Computed values

CaTiTeO6 (P312) was studied in r2SCANh, where its calculated direct gap E_g^dir equals 4.39 eV, its calculated band gap in the presence of spin-orbit coupling equals 4.07 eV, its density equals 4.52 g/cm³ and its energy above the lowest-energy combination of other phases equals -27 meV/atom.
Ca5Ge2As6 (Pbam) was studied in HSE, where its calculated direct gap E_g^dir equals 0.52 eV and its calculated band gap in the presence of spin-orbit coupling equals 0.45 eV.
V5Li4O10 (P1) was studied in r2SCAN+U, where its density equals 4.11 g/cm³ and its energy above the lowest-energy combination of other phases equals 42 meV/atom.
In experiments on Co (phase not stated), the mean surface energy is 2.282 J/m² (high temperature, printed temperature unit doubtful). The (110) surface of Co (Im-3m) was studied in r²SCAN, where its specific surface energy equals 2.49 J/m².
BiSbTeSe2 (R3m) was studied in r2SCAN+rVV10, where its density equals 6.83 g/cm³, its energy above the lowest-energy combination of other phases equals -3 meV/atom and its energy of cohesion equals 2.97 eV atom⁻¹.
ZnCu18Sr17P18(11-1) surface (C2) was studied in r²SCAN, where its specific surface energy equals 1.00 J/m².
Rb2GeTe5 (I4/mcm) was studied in HSE, where its calculated bandgap energy equals 0.87 eV.
Within the study of a defect (r2SCAN, along one configuration coordinate), Rh_Hg in In2HgCu2S5 (Cm) is found to have a FWHM of the defect emission band at 300 K of 0.24 eV and a total Huang-Rhys (HR) factor of the defect centre of 6.3.
Within evGW0 from r2SCAN, AlAuS2 (I-42d) is found to have an evGW0 direct band gap of 2.23 eV.
Within r²SCAN, AlHf3N(130) surface (Cmcm) is found to have a r2SCAN molecular adsorption energy of NH3 of -1.26 eV.
Pb5Ca6 (Immm) was studied in r2SCAN+rVV10, where its calculated bandgap energy equals 0.00 eV.
Ga3CuPr2 (P3m1) was studied in r²SCAN, where its cell volume per atom equals 22.2 Å3/atom.
The (130) facet of monocalcium ferrite (CaFe2O4) (Cmcm) was studied in r2SCAN+U, where its ionization potential equals 4.79 eV.
Within r2SCAN+rVV10, SnMgNd2O6 (P2_1/c) is found to have a bulk elastic modulus of 161 GPa.
Al15InAs16S48 (Cm) was studied in HSE, where its calculated band gap in the presence of spin-orbit coupling equals 1.82 eV.
CuPt2 (P-3m1) was studied in r²SCAN, where its heat of formation equals -0.12 eV atom⁻¹.